First-principles data

Calculations on monoclinic Pr2W3O12 (C2/c) with HSE06 yield a volume of 15.0 Å³ per atom. Calculations on tetragonal Cu2FeGeSe4 (I-42m) with r2SCAN yield a volume of 21.6 Å³ per atom.